1. Hf(NEtMe)4 adsorbed on amorphous SiO2 with 4.1 F per nm², adsorbed without dissociation, 0.69/nm²: ωB97M-V//r2SCAN+rVV10 (remark: not checked against measurements; one small patch, and a learned potential made the glass; the surface is metastable, as it has a lower form) energy of adsorption, negative when adsorption is favorable -1.54 eV
2. ZrCl4 adsorbed on a bare amorphous InGaZnO4 slab, adsorbed without dissociation, 0.86/nm²: HSE06-D3//r2SCAN+rVV10 (remark: not checked against measurements; one small patch, and a learned potential made the glass) energy of adsorption, negative when adsorption is favorable -3.85 eV
3. CF4 on the 2×1 reconstructed Si(100) surface terminated by one F per dimer atom, adsorbed without dissociation, 0.85/nm²: HSE06-D3//r2SCAN+rVV10 (remark: not checked against measurements) energy of adsorption, negative when adsorption is favorable -0.14 eV
4. adsorbed H2S on a bare monoclinic HfO2 (001) surface, adsorbed without dissociation, 0.95/nm²: RPBE-D3//r2SCAN+rVV10 (remark: not checked against measurements; the surface is metastable, as it has a lower form; at best metastable, as a reacted form is lower in r2SCAN+rVV10) energy of adsorption, negative when adsorption is favorable -0.79 eV
5. hexafluorobutadiene adsorbed on hydroxylated monoclinic ZrO2(-111), with 4.5 bridging OH per nm², adsorbed without dissociation, 0.75/nm²: r2SCAN+rVV10 (remark: not checked against measurements) energy of adsorption, negative when adsorption is favorable -1.37 eV
6. NH3 adsorbed on AlN(0001), with NH2 on three in four of the top Al atoms and NH3 on the rest, adsorbed without dissociation, 1.00/nm²: ωB97M-V//r2SCAN+rVV10 (remark: not checked against measurements; the slab has an unscreened polarization field) energy of adsorption, negative when adsorption is favorable -0.24 eV
7. AlMeCl2 adsorbed on bare W(110), coverage 0.88 per nm², intact: rev-vdW-DF2 (remark: the same calculation in r2SCAN+rVV10 missed its lab check; counts from the monomer, though the vapour can be largely dimers; at best metastable, as a reacted form is lower in r2SCAN+rVV10) energy of adsorption, negative when adsorption is favorable -2.39 eV
8. CH3 adsorbed on Al/Sc-terminated Al3Sc(111) precovered with 16.4 Al per nm², 1.16 nm² cell: optB88-vdW//rev-vdW-DF2 (remark: the same calculation in rev-vdW-DF2 missed its lab check on clean surfaces; the surface itself rearranges) Ead (negative = bound) -2.73 eV, change in adsorbate binding energy from the clean surface (positive = weakened, negative = strengthened) -0.59 eV
9. HfCl4 on bare beta-Si3N4(0001), adsorbed without dissociation, 0.67/nm²: ωB97M-V//r2SCAN+rVV10 (remark: not checked against measurements; partly dissociated, with a bond stretched by over 18%; the surface is metastable, as it has a lower form) energy of adsorption, negative when adsorption is favorable -6.16 eV
10. TiCp2Cl2 adsorbed on hydroxylated α-Al2O3(0001), with 15.3 bridging OH per nm², adsorbed without dissociation, 0.73/nm²: ωB97M-V//r2SCAN+rVV10 (remark: not checked against measurements) energy of adsorption, negative when adsorption is favorable -1.09 eV
11. SiCl4 on the (110) surface of molybdenum: rev-vdW-DF2 (remark: this method missed its lab check) Ead (negative = bound) -0.67 eV, formation energy taking HCl(g), SiH4(g) and H2(g) as reference states -3.82 eV
12. Ir(MeCp)(chd) adsorbed on Ir(211), chd: 1,3-cyclohexadiene: rev-vdW-DF2 (remark: this method missed its lab check; some starts fell apart, so it may be short-lived) Ead (negative = bound) -4.90 eV, E_form (ref. Ir(s), CH4(g), H2(g)) 8.67 eV
13. SiH(NMe2)3 adsorbed on bare TiN(100), adsorbed without dissociation, 0.86/nm²: r2SCAN+rVV10 (remark: this method missed its lab check) energy of adsorption, negative when adsorption is favorable -1.38 eV
14. BuNH2 adsorbed on bare Co(0001), adsorbed without dissociation, 1.19/nm²: vdW-DF2 (remark: the same calculation in r2SCAN+rVV10 missed its lab check) energy of adsorption, negative when adsorption is favorable -0.92 eV
15. TiCl4 on bare beta-Mo2N(001), adsorbed without dissociation, 0.69/nm²: r2SCAN+rVV10 (remark: this method missed its lab check; the surface is metastable, as it has a lower form) energy of adsorption, negative when adsorption is favorable -4.66 eV
16. CH3/C54-TiSi2(001), clean surface, adsorbed without dissociation, 0.64/nm²: RPBE (remark: not checked against measurements; the thin slab distorts; the surface is metastable, as it has a lower form) energy of adsorption, negative when adsorption is favorable -1.85 eV
17. SiF4 on clean Si0.5Ge0.5(100)-p(2×2) with buckled dimers, adsorbed without dissociation, 0.82/nm²: r2SCAN+rVV10 (remark: this method missed its lab check; one random arrangement of the alloy; at best metastable, as a reacted form is lower in r2SCAN+rVV10) energy of adsorption, negative when adsorption is favorable -0.32 eV
18. H2 adsorbed on Ru(0001) precovered with 1.9 dmpd per nm², 1.59 nm² cell, dmpd: 2,4-dimethylpentadienyl: rev-vdW-DF2 (remark: this method missed its lab check on clean surfaces; an adsorbed state may be short-lived) Ead (negative = bound) -0.22 eV
19. CO2 adsorbed on Si-terminated tetragonal WSi2(112): RPBE//rev-vdW-DF2 (remark: the same calculation in rev-vdW-DF2 missed its lab check) Ead (negative = bound) -0.25 eV, formation energy taking H2O(g), CH4(g) and H2(g) as reference states 1.77 eV
20. H2S adsorbed on bare Au(111), coverage 0.86 per nm², intact: vdW-DF2 (remark: the same calculation in r2SCAN+rVV10 missed its lab check; the real surface's reconstruction is left out) energy of adsorption, negative when adsorption is favorable -0.30 eV
21. NH3 on Rh(111) in the presence of preadsorbed Cp (1.3 × 10¹⁴ cm⁻²), surface cell area 1.57 nm²: RPBE//rev-vdW-DF2 (remark: the same calculation in rev-vdW-DF2 missed its lab check on clean surfaces) Ead (negative = bound) -0.42 eV
22. MeSH adsorbed on bare α-MoO3(010), adsorbed without dissociation, 0.77/nm²: HSE06-D3//r2SCAN+rVV10 (remark: not checked against measurements; the gap nearly closes, so it's sensitive to the cell and method) energy of adsorption, negative when adsorption is favorable -0.32 eV
23. Cl2 on 4H-polytype SiC(0001) whose top Si atoms each carry one OH, adsorbed without dissociation, 1.02/nm²: r2SCAN+rVV10 (remark: not checked against measurements; an idealized termination) energy of adsorption, negative when adsorption is favorable -0.27 eV
24. HCl* on Si-terminated tetragonal MoSi2(112) with N* preadsorbed at 9.7 nm⁻², surface cell area 1.24 nm²: optB88-vdW//rev-vdW-DF2 (remark: the same calculation in rev-vdW-DF2 missed its lab check on clean surfaces; the surface itself rearranges; an adsorbed state may be short-lived; only a state on top of the layer, and a chemisorbed one may have been missed; the layer has a lower arrangement that the search missed; may include a further rebuilding of the surface) Ead (negative = bound) -0.41 eV